tetragonal lanthanum vanadate by strained cells' levels (r²SCAN, without spin-orbit coupling) → electron deformation potential 0.8 eV
zircon-type lutetium orthovanadate by strained cells' levels (r²SCAN, without spin-orbit coupling) → electron deformation potential 0.9 eV
AlInAg2Se2S2 [C2] by strained cells' levels (r²SCAN, without spin-orbit coupling) → electron deformation potential 4.5 eV
Zn2TeS [Cm] by strained cells' levels (r²SCAN, without spin-orbit coupling) → electron deformation potential 6.1 eV
YRbTe2 [P6_3/mmc] by strained cells' levels (r²SCAN, without spin-orbit coupling) → electron deformation potential 2.9 eV
copper tungsten selenide [I-42m] by strained cells' levels (r²SCAN, without spin-orbit coupling) → electron deformation potential 1.4 eV
Cd3MgSe4 [P-43m] by strained cells' levels (r²SCAN, without spin-orbit coupling) → electron deformation potential 3.7 eV
Bi2Te2S [R-3m] by strained cells' levels (r²SCAN, without spin-orbit coupling) → electron deformation potential 5.1 eV
Ga2Ag2Se3S [C2] by strained cells' levels (r²SCAN, without spin-orbit coupling) → electron deformation potential 5.9 eV
NaSb3O4Br2 [Amm2] by strained cells' levels (r²SCAN, without spin-orbit coupling) → electron deformation potential 4.5 eV
GaZnAgSe3 [Cm] by strained cells' levels (r²SCAN, without spin-orbit coupling) → electron deformation potential 5.5 eV
Ga3Cu3Te4Se2 [C2] by strained cells' levels (r²SCAN, without spin-orbit coupling) → electron deformation potential 6.3 eV
zinc selenide [P6_222] by strained cells' levels (r²SCAN, without spin-orbit coupling) → electron deformation potential 7.4 eV
Mg5SeS4 [I4/m], temperature: 600, bands: hse06, carriers: electrons, doping: 19 by strained cells' levels (r²SCAN, without spin-orbit coupling) → electron deformation potential 2.5 eV
Tl2SiSe3 [P-1] by strained cells' levels (r²SCAN, without spin-orbit coupling) → electron deformation potential 0.6 eV
LaKTe2 [R-3m] by strained cells' levels (r²SCAN, without spin-orbit coupling) → electron deformation potential 3.2 eV